DFT results

Within PW91, a two-dimensional (2D) nanosheet of PbCl2 (lead dichloride) is found to have an electron affinity (EA) of 4.4 eV.

Within PBEsol+D3(BJ), a two-dimensional (2D) nanosheet of In3Se2S (in-plane ε_xx = ε_yy = +1%) (remark: doubtful) is found to have an electron affinity (EA) of 4.6 eV.

Within HSE06 hybrid DFT, a two-dimensional (2D) nanosheet of CdCl2 (cadmium(II) chloride) (in-plane uniaxial ε = +2%, ⊥ shortest lattice translation) is found to have an electron affinity (EA) of 3.6 eV.

A sheet of WMoSeTe3 was studied in DFT-LDA (remark: doubtful), where its electron affinity (EA) equals 4.1 eV.

A sheet of GaS was studied in GGA-PBE (remark: doubtful), where its electron affinity (EA) equals 3.8 eV.

Within r2SCAN meta-GGA, a sheet of Bi3SbTe6 (-1.5% biaxial strain in its plane) is found to have an electron affinity (EA) of 3.9 eV.

A two-dimensional (2D) nanosheet of ordered AlSe0.5S0.5 was studied in GGA-PBE, where its electron affinity (EA) equals 4.0 eV.

A two-dimensional (2D) nanosheet of BiAs3Se2Te4 (at the lattice parameters of BiSb3Se2Te4) was studied in HSE06 hybrid DFT (remark: doubtful), where its electron affinity (EA) equals 5.0 eV.

Within GGA-PBE, a two-dimensional (2D) nanosheet of VSe2 (vanadium(IV) selenide) is found to have an electron affinity (EA) of 5.3 eV.

A two-dimensional (2D) nanosheet of ordered Cd0.5Zn0.5F2 was studied in LAK, where its electron affinity (EA) equals 4.5 eV.

Within HSEsol, a two-dimensional (2D) nanosheet of TiPt2Se3S3 (at the lattice parameters of SnPt2Se3S3) (remark: doubtful) is found to have an electron affinity (EA) of 5.1 eV.

Within revPBE, a two-dimensional (2D) nanosheet of MoO3 (molybdic oxide) (in-plane ε_xx = ε_yy = +1.6%) is found to have an electron affinity (EA) of 6.4 eV.

A two-dimensional (2D) nanosheet of Bi2S3 (bismuth trisulfide) (uniaxial strain of +6% parallel to the shortest primitive vector) was studied in GGA-PBE, where its electron affinity (EA) equals 5.7 eV.

Within r2SCAN+D3(BJ), a two-dimensional (2D) nanosheet of Ga6TeSe2S3 (remark: doubtful) is found to have an electron affinity (EA) of 3.9 eV.

A two-dimensional (2D) nanosheet of ordered W0.5Mo0.5Se2 (uniaxial strain of +0.75% parallel to the shortest primitive vector) was studied in HSE06 hybrid DFT (remark: doubtful: the k-points may have missed a band edge, or a crossing of bands), where its electron affinity (EA) equals 3.5 eV.

A two-dimensional (2D) nanosheet of PbO (lead monoxide) was studied in AM05, where its electron affinity (EA) equals 1.6 eV.